At the CCSD(T)//ωB97X-D3(BJ) level, the gas-phase dissociative electron attachment e⁻ + TeMe(vinyl) → Te(vinyl)⁻ + CH3 (remark: not checked against measurements) shows a thermodynamic energy threshold E_thr at 0 K of 0.26 eV.

At the ωB97M-V//ωB97X-D3(BJ) level, the gas-phase dissociative ionization e⁻ + InMeF2 → InMeF⁺ + F + 2 e⁻ (remark: not checked against measurements) shows a thermodynamic energy threshold E_thr at 0 K of 11.95 eV.

At the B2GP-PLYP-D3(BJ)//ωB97X-D3(BJ) level, the gas-phase EI fragmentation pathway MoO₂HCl + e⁻ → MoO₂Cl + H⁺ + 2e⁻ (remark: not checked against measurements) shows a thermodynamic energy threshold E_thr at 0 K of 16.56 eV.

According to ωB97M-V//ωB97X-D3(BJ), the gas-phase ion-pair dissociation e⁻ + ReOF₅ → ReOF₄⁺ + F⁻ + e⁻ (remark: not checked against measurements) has a thermodynamic energy threshold E_thr at 0 K of 9.90 eV.

At the PBE0-D3(BJ)//ωB97X-D3(BJ) level, the gas-phase dissociative electron attachment e⁻ + GeH2F → GeHF⁻ + H (remark: not checked against measurements) shows a thermodynamic energy threshold E_thr at 0 K of 0.84 eV.

At the r2SCAN-D4//ωB97X-D3(BJ) level, the gas-phase dissociative electron attachment e⁻ + InH(OMe) → In(OMe)⁻ + H (remark: not checked against measurements) shows a thermodynamic energy threshold E_thr at 0 K of 0.73 eV.

At the r2SCAN-D4//ωB97X-D3(BJ) level, the gas-phase dissociative electron attachment e⁻ + In(MeCp) → In⁻ + MeCp (remark: not checked against measurements; an atom's spin-orbit lowering may be too small) shows a thermodynamic energy threshold E_thr at 0 K of 2.53 eV.

According to ωB97M-V//ωB97X-D3(BJ), the process ZrCl₃(OCH₂CF₃)(g) + e⁻ → ZrCl₂(OCH₂CF₃)⁺(g, rearranged) + Cl(g) + 2e⁻ (remark: not checked against measurements) has a thermodynamic energy threshold E_thr at 0 K of 11.79 eV.

According to CCSD(T)//ωB97X-D3(BJ), the I-loss channel forming Mg(NH₂)⁻ in DEA to gaseous MgI(NH₂) (remark: not checked against measurements) has a thermodynamic energy threshold E_thr at 0 K of 2.40 eV.

At the CCSD(T)//ωB97X-D3(BJ) level, the gas-phase dissociative electron attachment e⁻ + VMe → V + CH3⁻ (remark: not checked against measurements; a ground state's spin is unsure) shows a thermodynamic energy threshold E_thr at 0 K of 2.08 eV.

At the PBE0-D3(BJ)//ωB97X-D3(BJ) level, the gas-phase ion-pair formation e⁻ + Si(CF3)F → Si(CF3)⁺ (rearranged) + F⁻ + e⁻ (remark: not checked against measurements) shows a thermodynamic energy threshold E_thr at 0 K of 9.61 eV.

According to r2SCAN-D4//ωB97X-D3(BJ), the gas-phase ion-pair formation e⁻ + Rh(CO)(CNMe) → Rh(CNMe)⁻ + CO⁺ + e⁻ (CNMe: methyl isocyanide) (remark: not checked against measurements) has a thermodynamic energy threshold E_thr at 0 K of 14.87 eV.

At the r2SCAN-D4//ωB97X-D3(BJ) level, the gas-phase ion-pair formation e⁻ + SiCl(NHMe) → Si(NHMe)⁺ + Cl⁻ + e⁻ (remark: not checked against measurements) shows a thermodynamic energy threshold E_thr at 0 K of 7.72 eV.

At the ωB97M-V//ωB97X-D3(BJ) level, the gas-phase dissociative ionization e⁻ + SiCl2(NEtMe) → SiCl2⁺ + NEtMe + 2 e⁻ (remark: not checked against measurements) shows a thermodynamic energy threshold E_thr at 0 K of 11.72 eV.

According to ωB97M-V//ωB97X-D3(BJ), the gas-phase dissociative electron attachment e⁻ + c-C4H2F6 → C4H2F5 (SMILES F[C]1CC(F)(F)C1(F)F) + F⁻ (parent molecule: 1,1,2,2,3,3-hexafluorocyclobutane) (remark: not checked against measurements) has a thermodynamic energy threshold E_thr at 0 K of 1.74 eV.

According to r2SCAN-D4//ωB97X-D3(BJ), the gas-phase DEA reaction e⁻ + LaF → La⁻ + F (remark: not checked against measurements; an atom's spin-orbit lowering may be too small) has a thermodynamic energy threshold E_thr at 0 K of 6.20 eV.

At the ωB97M-V//ωB97X-D3(BJ) level, the Cl-loss channel forming TaCl₂I⁻ in DEA to gaseous TaCl₃I (remark: not checked against measurements) shows a thermodynamic energy threshold E_thr at 0 K of 2.79 eV.

According to CCSD(T)//ωB97X-D3(BJ), the gas-phase dissociative electron attachment e⁻ + GaH2(OMe) → GaH(OMe)⁻ + H (remark: not checked against measurements) has a thermodynamic energy threshold E_thr at 0 K of 1.87 eV.

At the r2SCAN-D4//ωB97X-D3(BJ) level, dissociative electron attachment to gas-phase GeH(SiH₃) producing GeH⁻ and SiH₃ (remark: not checked against measurements) shows a thermodynamic energy threshold E_thr at 0 K of 0.96 eV.

At the r2SCAN-D4//ωB97X-D3(BJ) level, the reaction NbO(OH)₃(g) + e⁻ → NbO(OH)₂⁺(g) + OH(g) + 2e⁻ (remark: not checked against measurements) shows a thermodynamic energy threshold E_thr at 0 K of 12.64 eV.

At the PBE0-D3(BJ)//ωB97X-D3(BJ) level, the gas-phase dissociative ionization e⁻ + CuCp(PF3) → CuCp + PF3⁺ + 2 e⁻ (remark: not checked against measurements) shows a thermodynamic energy threshold E_thr at 0 K of 13.13 eV.

At the B2GP-PLYP-D3(BJ)//ωB97X-D3(BJ) level, ion-pair production in the gas phase (e + SnH₃(CF₃) → SnH₃⁺ + CF₃⁻ + e) (remark: not checked against measurements) shows a thermodynamic energy threshold E_thr at 0 K of 8.71 eV.

According to B2GP-PLYP-D3(BJ)//ωB97X-D3(BJ), the gas-phase dissociative electron attachment e⁻ + GeCl3(StBu) → GeCl3⁻ + StBu (remark: not checked against measurements) has a thermodynamic energy threshold E_thr at 0 K of -0.66 eV.

According to PBE0-D3(BJ)//ωB97X-D3(BJ), the gas-phase dissociative ionization e⁻ + ZnI2 → ZnI + I⁺ + 2 e⁻ (remark: not checked against measurements) has a thermodynamic energy threshold E_thr at 0 K of 13.53 eV.

At the PBE0-D3(BJ)//ωB97X-D3(BJ) level, the gas-phase ion-pair formation e⁻ + Sc(MeCp)2 → Sc(MeCp)⁺ + MeCp⁻ + e⁻ (remark: not checked against measurements) shows a thermodynamic energy threshold E_thr at 0 K of 8.14 eV.

At the PBE0-D3(BJ)//ωB97X-D3(BJ) level, the gas-phase dissociative electron attachment e⁻ + HfCl4(NCMe) → HfCl3(NCMe)⁻ + Cl (NCMe: acetonitrile) (remark: not checked against measurements) shows a thermodynamic energy threshold E_thr at 0 K of 2.95 eV.

At the PBE0-D3(BJ)//ωB97X-D3(BJ) level, the gas-phase dissociative ionization e⁻ + SnCl3(NC4H8) → SnCl3⁺ + NC4H8 + 2 e⁻ (ligand: pyrrolidino) (remark: not checked against measurements) shows a thermodynamic energy threshold E_thr at 0 K of 11.00 eV.

At the ωB97M-V//ωB97X-D3(BJ) level, the reaction SiCl₂(C₂H₄)(g) + e⁻ → SiCl₂⁺(g) + C₂H₄(g) + 2e⁻ (remark: not checked against measurements) shows a thermodynamic energy threshold E_thr at 0 K of 10.51 eV.

At the PBE0-D3(BJ)//ωB97X-D3(BJ) level, the gas-phase dissociative ionization e⁻ + Rh(MeCp)2 → Rh(MeCp)⁺ + MeCp + 2 e⁻ (remark: not checked against measurements) shows a thermodynamic energy threshold E_thr at 0 K of 10.00 eV.

According to PBE0-D3(BJ)//ωB97X-D3(BJ), dissociative electron attachment to gas-phase YO(OH) producing YO⁻ and OH (remark: not checked against measurements) has a thermodynamic energy threshold E_thr at 0 K of 3.27 eV.

At the r2SCAN-D4//ωB97X-D3(BJ) level, the gas-phase EI fragmentation pathway InFCl + e⁻ → InCl + F⁺ + 2e⁻ (remark: not checked against measurements) shows a thermodynamic energy threshold E_thr at 0 K of 20.41 eV.

At the B2GP-PLYP-D3(BJ)//ωB97X-D3(BJ) level, the gas-phase EI fragmentation pathway GeBr₄ + e⁻ → GeBr₃ + Br⁺ + 2e⁻ (remark: not checked against measurements) shows a thermodynamic energy threshold E_thr at 0 K of 14.74 eV.